DFT results

Crystal; Symmetry; Case; Theory; Result
hexagonal niobium silver tin carbide Nb4AgSnC2; P-6m2, No. 187; (11-20) face, 6.3 Å film; PET-MAD-S 1.6 (machine-learned potential); surface energy 2.20 J/m2
ZrSSe; P63mc; Te substituting for S, 1 in 8; rVV10; substitution energy 1.45 eV
orthorhombic CuGa2AsSe2; Cmc21, No. 36; (010) face, 10.3 Å film; HSEsol; calculated smallest direct gap 1.602 eV
alpha′-Ga2S3; Cc, No. 9; point defect Te_S (site 2 of 3), 1 in 18; PET-OMat-S (machine-learned potential); substitution energy 0.90 eV